Relaxed structures from a DFT study of an O vacancy near the interface of amorphous Al2O3 on ZnO(11-20)

They can include metastable forms and reference structures, such as a clean host or a free molecule. Learned potentials proposed many of the starting structures, and made any amorphous part.

A periodic cell (Al50O138Zn64, charge -2), relaxed in r2SCAN:
252
Lattice="11.2082 0 0 0 10.4233 0 0 0 24.4161" pbc="T T T"
Zn 7.599 2.714 0.271
O 3.971 7.182 0.482
O 9.698 1.756 0.557
Zn 3.88 5.181 0.6
O 7.598 10.067 0.608
Zn 9.594 10.215 0.583
O 7.589 4.63 0.687
O 1.902 4.661 0.69
O 3.81 2.111 0.796
Zn 1.884 2.651 0.757
O 9.517 7.311 0.81
Zn 2.031 7.946 0.769
Zn 7.67 7.955 0.842
O 2.013 9.846 0.796
Zn 3.76 0.098 0.925
Zn 9.346 5.281 0.911
O 6.746 2.102 2.172
Zn 6.748 0.147 2.325
Zn 10.364 2.534 2.252
O 10.431 4.536 2.34
O 4.751 4.659 2.268
Zn 6.668 5.209 2.254
Zn 4.846 7.824 2.265
O 4.888 9.817 2.333
O 10.401 9.792 2.339
Zn 1.057 0 2.361
O 1.062 1.993 2.352
Zn 4.896 2.688 2.392
Zn 1.062 5.236 2.442
O 1.151 7.192 2.397
O 6.702 7.212 2.35
Zn 10.503 7.834 2.437
O 3.916 1.968 3.932
O 9.479 1.966 3.905
Zn 7.614 2.625 3.867
O 7.591 4.601 3.921
O 3.926 7.213 3.903
O 7.611 9.795 3.919
Zn 2.035 2.574 3.976
O 2.036 4.557 3.979
Zn 3.892 5.232 3.957
Zn 9.472 5.17 3.982
O 9.496 7.154 3.978
Zn 2.055 7.836 4.023
Zn 7.625 7.807 3.988
O 2.034 9.81 3.986
Zn 3.919 10.403 3.987
Zn 9.485 10.409 3.973
O 6.701 1.951 5.503
Zn 10.42 2.554 5.542
O 1.088 1.941 5.58
Zn 4.829 2.576 5.584
O 10.428 4.535 5.578
O 4.81 4.562 5.569
Zn 1.089 5.167 5.61
Zn 6.686 5.184 5.561
O 1.1 7.15 5.607
O 6.695 7.166 5.601
Zn 4.826 7.789 5.583
Zn 10.431 7.772 5.604
O 4.825 9.77 5.615
O 10.417 9.755 5.592
Zn 1.085 10.384 5.615
Zn 6.701 10.392 5.575
Zn 7.625 2.54 7.139
O 3.898 1.926 7.198
O 9.495 1.904 7.167
Zn 2.026 2.547 7.202
O 2.022 4.527 7.224
O 7.619 4.523 7.175
Zn 9.495 5.136 7.211
Zn 3.89 5.162 7.212
O 3.904 7.147 7.218
O 9.492 7.118 7.214
Zn 2.025 7.758 7.237
Zn 7.623 7.758 7.233
O 2.013 9.738 7.235
O 7.61 9.739 7.213
Zn 9.49 10.346 7.237
Zn 3.89 10.366 7.255
O 1.107 1.907 8.842
O 6.699 1.895 8.775
Zn 4.831 2.537 8.818
Zn 10.438 2.5 8.775
O 10.434 4.48 8.834
Zn 6.665 5.154 8.767
Zn 10.438 7.725 8.816
Zn 4.821 7.776 8.845
Zn 1.071 10.346 8.849
Zn 6.668 10.338 8.833
O 4.797 4.524 8.859
Zn 1.096 5.119 8.855
O 1.106 7.105 8.88
O 6.689 7.133 8.881
O 10.401 9.704 8.895
O 4.782 9.754 8.929
Zn 7.652 2.549 10.335
O 9.502 1.83 10.405
Zn 2.083 2.527 10.419
O 7.587 4.525 10.387
Zn 9.481 5.044 10.448
O 9.477 7.036 10.419
Zn 2.088 7.746 10.441
O 3.947 1.908 10.467
O 2.024 4.519 10.501
Zn 3.9 5.167 10.484
O 3.974 7.157 10.529
Zn 7.614 7.689 10.505
O 1.953 9.711 10.489
O 7.587 9.666 10.481
Zn 9.464 10.27 10.532
Zn 3.839 10.339 10.583
O 6.732 1.883 12.007
Zn 10.54 2.372 11.957
Zn 10.411 7.597 11.998
O 1.211 1.78 12.082
Zn 4.823 2.518 12.121
O 10.444 4.342 12.077
Zn 6.762 5.164 12.074
Zn 6.66 10.286 12.063
O 4.859 4.558 12.172
Zn 1.085 5.083 12.165
O 1.117 7.124 12.16
Zn 4.871 7.777 12.207
Zn 0.987 10.218 12.168
O 10.231 9.549 12.3
O 4.803 9.773 12.289
O 6.815 7.171 12.385
O 7.96 4.168 13.208
O 2.443 9.401 13.264
O 3.631 1.637 13.432
O 9.26 1.573 13.391
Al 7.697 2.459 13.396
O 2.398 4.191 13.409
O 9.338 6.574 13.409
O 3.612 6.799 13.405
Al 2.105 7.716 13.542
Al 2.061 2.421 13.602
Al 9.645 4.78 13.679
Al 3.938 5.065 13.677
O 7.617 9.544 13.678
Al 7.913 7.671 13.802
Al 3.828 10.355 13.876
Al 9.457 10.029 14.012
O 0.159 5.504 14.344
O 0.527 2.855 14.356
O 11.079 0.255 14.549
O 6.665 1.892 14.718
Al 10.336 1.929 14.874
O 4.92 4.223 14.895
O 9.53 8.417 14.942
Al 10.735 7.052 14.973
O 1.046 8.057 14.972
O 9.487 3.664 15.131
O 5.106 10.016 15.065
Al 1.297 4.358 15.226
Al 6.877 0.125 15.261
O 7.418 7.127 15.378
O 2.504 0.264 15.576
O 8.673 0.322 15.596
O 2.776 5.513 15.643
Al 0.977 9.804 15.602
O 2.481 2.977 15.822
Al 6.09 3.113 15.903
O 4.866 7.522 15.999
Al 3.756 4.138 16.303
O 6.87 4.707 16.448
Al 6.211 6.396 16.523
O 10.177 6.608 16.618
Al 8.692 7.634 16.612
O 10.387 1.871 16.675
Al 3.141 1.521 16.778
Al 10.137 3.602 16.769
O 0.446 4.462 16.834
Al 3.449 6.744 16.848
Al 4.885 9.242 16.801
O 4.635 2.709 16.954
O 6.55 10.091 17.032
Al 9.606 0.256 17.128
O 0.042 9.793 17.157
O 7.178 2.383 17.268
O 4.617 5.441 17.471
O 4.045 0.152 17.662
O 1.806 6.849 17.66
O 7.248 7.122 17.822
O 8.973 8.944 17.796
Al 7.512 3.993 17.888
Al 0.249 5.974 17.918
O 9.222 4.273 18.131
O 3.951 8.075 18.116
Al 7.044 0.94 18.279
O 2.212 1.574 18.395
O 8.781 0.824 18.639
O 2.862 4.147 18.78
Al 11.152 9.049 18.787
Al 7.559 8.522 18.922
Al 4.596 4.45 18.989
Al 2.512 7.726 19.028
Al 2.994 0.107 19.074
Al 1.418 3.03 19.094
O 10.779 7.314 19.077
O 6.349 4.085 19.205
O 1.726 9.273 19.228
O 0.471 4.774 19.348
O 10.97 2.404 19.443
Al 10.059 3.966 19.75
O 6.355 1.491 19.969
Al 9.764 1.279 20.114
O 10.489 9.968 20.159
O 8.723 2.814 20.331
O 2.326 6.712 20.387
Al 5.894 10.209 20.404
O 8.19 7.805 20.459
Al 7.039 3.099 20.57
Al 2.389 4.866 20.59
Al 9.83 7.025 20.575
O 4.04 10.268 20.563
O 4.268 4.769 20.714
O 1.898 3.086 20.843
O 9.549 5.284 20.861
O 11.096 7.702 21.7
O 6.935 4.41 21.787
O 6.73 9.673 21.882
Al 10.961 9.916 21.925
O 1.467 0.18 21.981
O 10.174 1.152 21.966
Al 1.674 7.163 22.048
Al 5.339 5.11 22.068
O 5.515 6.87 22.111
Al 7.166 7.82 22.103
Al 1.744 1.982 22.159
O 1.848 5.343 22.267
Al 3.24 10.133 22.255
Al 8.728 4.978 22.468
O 3.014 8.303 22.468
O 3.409 1.588 22.637
O 8.545 6.821 22.741
O 8.873 3.341 23.08
Al 10.18 2.268 23.347
O 0.742 2.729 23.445
Al 4.634 7.943 23.392
O 10.228 9.244 23.423
O 4.658 4.195 23.45
Al 10.276 7.398 23.527
O 6.193 1.6 23.622
Al 4.618 2.414 23.641
O 10.367 5.373 23.561
O 4.568 9.83 23.558
Al 6.41 10.181 23.625
Al 0.914 5.189 23.723
O 0.945 7.058 23.846
O 6.436 8.243 23.813

A periodic cell (Al50O138Zn64, charge +1, net moment 1 μB), relaxed in r2SCAN:
252
Lattice="11.2082 0 0 0 10.4233 0 0 0 24.4161" pbc="T T T"
Zn 7.558 2.727 0.26
O 3.948 7.19 0.509
O 9.662 1.775 0.564
Zn 3.844 5.19 0.612
O 7.57 10.063 0.643
Zn 9.565 10.231 0.587
O 7.563 4.628 0.703
O 1.871 4.657 0.707
Zn 1.992 7.939 0.746
O 3.785 2.119 0.847
Zn 1.861 2.657 0.776
O 9.474 7.297 0.797
Zn 7.638 7.95 0.834
O 2.006 9.84 0.811
Zn 9.323 5.27 0.899
Zn 3.747 0.107 0.956
O 6.722 2.107 2.207
Zn 10.342 2.543 2.247
Zn 6.73 0.156 2.346
O 10.413 4.544 2.343
O 4.731 4.674 2.287
Zn 6.646 5.222 2.256
Zn 4.825 7.831 2.265
O 10.385 9.796 2.345
Zn 1.04 -0.001 2.359
O 1.039 1.993 2.373
Zn 4.88 2.704 2.414
Zn 1.045 5.249 2.439
O 1.127 7.204 2.408
O 6.681 7.222 2.364
Zn 10.477 7.836 2.401
O 4.873 9.824 2.368
O 9.479 1.981 3.925
Zn 7.615 2.643 3.865
O 7.59 4.617 3.924
O 3.914 7.23 3.924
O 7.614 9.808 3.937
Zn 9.485 0.001 3.97
O 3.905 1.985 3.968
Zn 2.025 2.588 3.976
O 2.023 4.571 3.985
Zn 3.876 5.249 3.961
Zn 9.467 5.186 3.973
O 9.493 7.17 3.977
Zn 7.623 7.821 3.974
Zn 2.044 7.855 4.009
O 2.028 9.827 3.999
Zn 3.909 10.42 4.006
O 6.706 1.973 5.516
Zn 10.432 2.578 5.541
Zn 6.687 5.208 5.548
O 1.098 1.965 5.606
Zn 4.836 2.598 5.593
O 4.813 4.584 5.572
O 10.432 4.558 5.576
Zn 1.09 5.19 5.607
O 1.108 7.173 5.617
O 6.698 7.187 5.601
Zn 4.834 7.813 5.575
Zn 10.441 7.796 5.578
O 4.83 9.792 5.638
O 10.43 9.778 5.594
Zn 1.095 10.408 5.621
Zn 6.704 10.416 5.571
Zn 7.653 2.568 7.127
O 3.92 1.948 7.219
O 9.521 1.932 7.184
Zn 2.049 2.572 7.214
O 7.638 4.547 7.153
O 2.037 4.551 7.217
Zn 3.901 5.187 7.208
Zn 9.511 5.163 7.206
O 9.513 7.145 7.198
O 3.922 7.172 7.221
Zn 2.046 7.784 7.229
Zn 7.646 7.781 7.211
O 2.038 9.763 7.24
O 7.637 9.761 7.196
Zn 9.512 10.376 7.233
Zn 3.91 10.391 7.278
Zn 6.688 5.172 8.742
O 6.736 1.917 8.763
Zn 10.478 2.523 8.786
Zn 4.865 2.551 8.833
O 4.825 4.539 8.839
O 10.459 4.501 8.818
Zn 1.117 5.137 8.849
O 6.708 7.149 8.85
Zn 4.845 7.799 8.841
Zn 10.479 7.76 8.782
Zn 6.698 10.362 8.806
O 1.147 1.934 8.867
O 1.137 7.124 8.87
O 10.45 9.738 8.873
Zn 1.118 10.376 8.862
O 4.817 9.777 8.952
Zn 7.721 2.574 10.304
O 7.641 4.544 10.334
O 9.566 1.842 10.427
O 9.534 7.07 10.365
Zn 2.105 7.753 10.444
O 7.662 9.663 10.409
O 3.986 1.908 10.473
Zn 2.125 2.537 10.462
O 2.058 4.532 10.476
Zn 9.531 5.08 10.451
Zn 3.928 5.178 10.462
O 3.988 7.168 10.507
Zn 7.665 7.68 10.462
O 2.008 9.718 10.485
Zn 9.534 10.28 10.53
Zn 3.883 10.347 10.635
O 6.783 1.868 11.94
Zn 6.698 10.285 11.94
Zn 10.635 2.375 11.975
O 10.503 4.339 12.047
Zn 6.8 5.164 12.02
Zn 10.444 7.586 11.999
O 1.297 1.769 12.128
Zn 4.868 2.494 12.132
O 4.902 4.539 12.116
Zn 1.131 5.091 12.156
O 1.164 7.141 12.17
Zn 4.874 7.797 12.19
Zn 1.079 10.219 12.186
O 6.779 7.171 12.283
O 10.322 9.558 12.273
O 4.881 9.786 12.356
O 7.989 4.145 13.128
O 9.229 6.52 13.154
Al 7.748 2.453 13.324
O 2.54 9.394 13.266
O 9.276 1.517 13.414
O 2.433 4.201 13.379
O 3.666 6.784 13.396
O 3.722 1.631 13.48
Al 9.65 4.82 13.618
Al 3.984 5.047 13.608
Al 2.175 7.718 13.551
O 7.678 9.506 13.552
Al 2.149 2.432 13.702
Al 7.913 7.606 13.688
Al 9.519 9.971 13.979
Al 3.875 10.36 14.001
O 0.539 2.884 14.313
O 0.156 5.564 14.32
O 11.079 0.248 14.597
O 6.698 1.874 14.625
Al 10.371 1.959 14.831
O 4.926 4.212 14.849
O 9.623 8.312 14.833
Al 6.921 0.097 14.97
O 1.177 8.086 15.03
O 9.51 3.699 15.069
Al 10.912 7.083 15.093
Al 1.281 4.38 15.222
O 7.429 7.099 15.287
O 5.238 10.028 15.252
O 2.565 0.266 15.532
O 8.538 0.097 15.646
Al 1.015 9.828 15.643
O 2.486 2.946 15.726
O 2.75 5.5 15.664
Al 6.079 3.061 15.84
O 4.867 7.512 16.055
Al 3.759 4.118 16.252
O 6.869 4.639 16.392
Al 6.223 6.342 16.45
Al 8.72 7.566 16.532
O 10.24 1.848 16.611
O 10.226 6.59 16.639
Al 10.097 3.604 16.733
Al 3.156 1.507 16.78
O 0.432 4.426 16.827
O 4.619 2.658 16.875
Al 3.445 6.702 16.888
Al 4.9 9.149 17.016
Al 9.565 0.206 17.121
O 7.128 2.301 17.235
O 0.054 9.815 17.172
O 4.621 5.382 17.441
O 3.985 0.11 17.696
O 1.799 6.837 17.688
O 7.302 7.025 17.732
O 9.027 8.873 17.727
O 6.494 9.742 17.8
Al 7.469 3.94 17.86
Al 0.249 5.953 17.964
O 9.174 4.239 18.098
O 3.971 7.995 18.21
Al 7.032 0.978 18.37
O 2.174 1.592 18.355
O 8.745 0.739 18.668
Al 7.57 8.477 18.741
O 2.842 4.146 18.793
Al 11.13 9.03 18.799
Al 4.568 4.463 19.002
Al 2.915 0.138 19.102
Al 1.379 3.041 19.091
O 10.756 7.299 19.107
Al 2.49 7.708 19.073
O 6.314 4.036 19.183
O 1.705 9.261 19.24
O 0.431 4.746 19.344
O 10.931 2.387 19.415
Al 10.011 3.954 19.725
O 6.32 1.477 20.005
Al 9.748 1.261 20.123
O 10.474 9.958 20.172
O 8.679 2.791 20.301
O 2.287 6.69 20.421
O 8.092 7.873 20.368
Al 7.015 3.125 20.589
Al 2.381 4.846 20.623
Al 9.747 7.044 20.59
O 3.925 10.342 20.63
Al 5.726 10.312 20.583
O 4.252 4.761 20.729
O 1.866 3.067 20.841
O 9.486 5.283 20.82
O 11.049 7.701 21.716
O 6.902 4.44 21.782
O 6.705 9.717 21.915
Al 10.919 9.914 21.945
O 1.403 0.2 22.035
O 10.138 1.159 21.972
Al 5.305 5.127 22.089
O 5.466 6.89 22.113
Al 1.626 7.141 22.074
Al 7.112 7.849 22.066
Al 1.689 2.004 22.186
O 1.825 5.318 22.29
Al 3.144 10.141 22.341
Al 8.699 4.987 22.443
O 2.954 8.306 22.51
O 8.532 6.863 22.644
O 3.338 1.602 22.714
O 8.81 3.342 23.06
Al 10.127 2.285 23.345
Al 4.596 7.947 23.407
O 10.197 9.249 23.447
O 0.684 2.801 23.456
O 4.636 4.206 23.476
O 10.309 5.369 23.539
Al 10.249 7.401 23.515
O 4.532 9.833 23.581
O 6.147 1.603 23.655
Al 4.575 2.428 23.681
Al 0.859 5.125 23.719
Al 6.379 10.183 23.671
O 6.41 8.249 23.81
O 0.896 7.02 23.864

A periodic cell (Al50O138Zn64, charge +1, net moment 1 μB), relaxed in r2SCAN:
252
Lattice="11.2082 0 0 0 10.4233 0 0 0 24.4161" pbc="T T T"
Zn 7.584 2.719 0.259
O 3.975 7.184 0.499
O 9.683 1.764 0.566
Zn 3.866 5.181 0.606
O 7.582 10.066 0.626
Zn 9.582 10.223 0.59
O 7.58 4.626 0.698
O 1.892 4.653 0.705
O 3.805 2.11 0.825
Zn 1.877 2.649 0.77
O 9.495 7.299 0.806
Zn 2.017 7.935 0.76
Zn 7.658 7.955 0.836
O 2.021 9.835 0.812
Zn 3.762 0.101 0.948
Zn 9.34 5.269 0.908
O 6.733 2.103 2.193
Zn 6.74 0.151 2.339
Zn 10.355 2.537 2.253
O 4.742 4.668 2.284
Zn 6.659 5.216 2.253
Zn 4.837 7.826 2.268
O 1.053 1.99 2.367
Zn 4.889 2.697 2.405
O 10.423 4.538 2.352
Zn 1.055 5.241 2.44
O 1.139 7.196 2.409
O 6.694 7.219 2.355
Zn 10.49 7.832 2.419
O 4.883 9.819 2.362
O 10.393 9.792 2.35
Zn 1.049 10.419 2.359
O 9.478 1.976 3.922
Zn 7.614 2.635 3.868
O 7.587 4.61 3.928
O 3.917 7.223 3.916
O 7.611 9.804 3.937
O 3.909 1.979 3.954
Zn 2.027 2.582 3.979
O 2.026 4.566 3.99
Zn 3.879 5.241 3.959
Zn 9.466 5.179 3.981
O 9.492 7.164 3.982
Zn 2.046 7.848 4.019
Zn 7.622 7.816 3.98
O 2.028 9.82 4.001
Zn 3.909 10.414 3.999
Zn 9.483 10.419 3.975
O 6.701 1.966 5.516
Zn 10.421 2.57 5.549
O 1.088 1.958 5.598
Zn 4.83 2.59 5.59
O 4.806 4.576 5.573
O 10.422 4.551 5.586
Zn 1.081 5.182 5.611
Zn 6.681 5.199 5.556
O 1.097 7.165 5.614
O 6.692 7.18 5.6
Zn 4.826 7.806 5.577
Zn 10.43 7.788 5.594
O 4.823 9.785 5.63
O 10.416 9.771 5.602
Zn 1.082 10.401 5.621
Zn 6.698 10.408 5.58
Zn 7.632 2.555 7.145
O 3.902 1.941 7.206
O 9.502 1.923 7.182
Zn 2.03 2.564 7.215
O 2.019 4.544 7.223
O 7.619 4.537 7.167
Zn 3.885 5.177 7.208
Zn 9.493 5.153 7.217
O 9.493 7.136 7.205
O 3.902 7.162 7.21
Zn 2.026 7.776 7.237
Zn 7.626 7.774 7.224
O 2.017 9.756 7.24
O 7.613 9.754 7.214
Zn 9.49 10.366 7.243
Zn 3.891 10.383 7.268
O 6.713 1.906 8.779
Zn 4.843 2.544 8.826
Zn 10.446 2.513 8.797
O 4.802 4.532 8.841
O 10.43 4.492 8.832
Zn 6.669 5.156 8.764
Zn 10.445 7.748 8.803
Zn 4.82 7.787 8.837
Zn 6.678 10.349 8.841
O 1.117 1.926 8.855
Zn 1.089 5.128 8.855
O 1.106 7.116 8.867
O 6.684 7.136 8.856
O 10.414 9.727 8.886
O 4.792 9.764 8.932
Zn 1.082 10.367 8.86
Zn 7.68 2.544 10.347
O 9.53 1.828 10.425
O 7.609 4.519 10.361
O 9.497 7.057 10.383
Zn 2.062 7.752 10.45
O 3.951 1.906 10.456
Zn 2.087 2.528 10.457
O 2.019 4.524 10.486
Zn 9.496 5.067 10.467
Zn 3.892 5.165 10.465
O 3.942 7.155 10.488
Zn 7.63 7.677 10.476
O 1.968 9.717 10.482
O 7.615 9.657 10.458
Zn 3.851 10.343 10.604
Zn 9.492 10.265 10.551
O 6.749 1.845 11.992
Zn 10.57 2.371 11.991
Zn 10.395 7.57 12.033
O 1.242 1.775 12.114
Zn 4.843 2.487 12.115
O 10.455 4.34 12.075
O 4.865 4.529 12.117
Zn 6.771 5.129 12.053
Zn 6.695 10.254 12.058
Zn 1.089 5.085 12.168
O 1.123 7.134 12.176
Zn 4.831 7.787 12.163
Zn 1.022 10.219 12.185
O 6.724 7.147 12.284
O 10.281 9.542 12.287
O 4.834 9.774 12.296
O 7.939 4.113 13.189
O 9.169 6.517 13.19
O 2.488 9.397 13.25
O 9.271 1.53 13.413
O 3.673 1.632 13.438
Al 7.708 2.407 13.392
O 2.401 4.198 13.391
O 3.635 6.777 13.377
Al 2.152 7.717 13.542
Al 3.957 5.044 13.616
O 7.67 9.464 13.632
Al 2.106 2.423 13.668
Al 9.603 4.812 13.654
Al 7.836 7.601 13.682
Al 3.857 10.355 13.912
Al 9.495 9.956 14.016
O 0.529 2.871 14.343
O 0.135 5.557 14.339
O 11.093 0.237 14.579
O 6.688 1.835 14.723
Al 10.355 1.933 14.853
O 4.926 4.218 14.851
O 9.669 8.309 14.903
O 9.498 3.688 15.108
Al 10.939 7.073 15.136
O 1.206 8.071 15.054
O 5.146 9.997 15.125
Al 1.284 4.368 15.222
Al 6.887 0.071 15.292
O 7.422 7.141 15.313
O 8.649 0.164 15.619
O 2.554 0.274 15.551
Al 1.024 9.826 15.634
O 2.5 2.957 15.75
O 2.753 5.505 15.652
Al 6.101 3.108 15.856
O 4.85 7.517 16.002
Al 3.765 4.131 16.259
O 6.871 4.71 16.389
Al 6.208 6.391 16.458
Al 8.748 7.598 16.5
O 10.313 1.854 16.648
O 10.231 6.585 16.676
Al 3.165 1.524 16.77
Al 10.124 3.602 16.755
O 0.455 4.433 16.845
O 4.647 2.692 16.908
Al 3.44 6.722 16.856
Al 4.864 9.21 16.859
Al 9.62 0.218 17.128
O 7.208 2.411 17.231
O 0.081 9.798 17.186
O 6.544 10.023 17.209
O 4.617 5.417 17.443
O 4.027 0.139 17.69
O 1.816 6.843 17.696
O 9.023 8.888 17.723
O 7.276 7.069 17.757
Al 7.505 4.039 17.852
Al 0.267 5.951 17.976
O 9.215 4.279 18.12
O 3.99 8.047 18.154
Al 7.059 1.019 18.255
O 2.192 1.586 18.36
O 8.751 0.738 18.658
O 2.855 4.144 18.785
Al 7.676 8.433 18.795
Al 11.188 9.03 18.815
Al 4.582 4.463 18.983
Al 2.949 0.136 19.08
Al 1.401 3.033 19.086
O 10.778 7.307 19.118
Al 2.542 7.713 19.062
O 6.343 4.085 19.176
O 1.746 9.26 19.258
O 10.95 2.388 19.418
O 0.465 4.753 19.371
Al 10.042 3.953 19.739
O 6.341 1.489 19.92
Al 9.762 1.261 20.117
O 10.492 9.957 20.167
O 8.704 2.789 20.308
O 2.332 6.695 20.412
O 8.145 7.844 20.409
Al 5.764 10.359 20.538
Al 7.04 3.14 20.551
Al 2.39 4.844 20.604
Al 9.805 7.026 20.609
O 3.982 10.316 20.6
O 4.269 4.748 20.717
O 1.889 3.06 20.837
O 9.52 5.275 20.843
O 11.086 7.701 21.723
O 6.925 4.424 21.779
O 6.692 9.687 21.853
Al 10.945 9.911 21.943
O 1.437 0.186 22.019
O 10.158 1.15 21.97
Al 5.324 5.109 22.075
O 5.496 6.873 22.109
Al 1.662 7.141 22.066
Al 7.139 7.818 22.083
Al 1.72 1.991 22.175
O 1.841 5.319 22.278
Al 3.183 10.132 22.321
Al 8.723 4.976 22.46
O 2.992 8.301 22.495
O 3.378 1.587 22.681
O 8.555 6.843 22.674
O 8.843 3.335 23.073
Al 10.158 2.272 23.348
Al 4.621 7.94 23.399
O 10.215 9.245 23.444
O 0.718 2.767 23.455
O 4.654 4.197 23.467
Al 10.277 7.397 23.53
O 6.176 1.595 23.617
O 10.341 5.367 23.555
O 4.559 9.827 23.574
Al 6.399 10.179 23.642
Al 4.601 2.418 23.663
Al 0.891 5.142 23.722
O 6.444 8.255 23.789
O 0.931 7.027 23.863
